According to r2SCAN, Zr at the Cu(111)/TaN(0001) coincidence interface with Ta-terminated WC-type TaN (most stable site, one solute atom per 0.66 nm², matched at 4:3 surface cells, rotated by 30°, TaN strained by -0.6% and -0.6%) (remark: an idealized interface, with no sites tried inside the TaN) has a shortest Zr-Cu distance from the solute of 2.53 Å, a shortest Zr-Ta distance from the solute of 2.68 Å, a Bader charge of the Zr solute of 1.34 e, a Hirshfeld magnetic moment of the Zr solute of 0.00 μB and a Voronoi volume of the Zr solute of 14.2 Å³.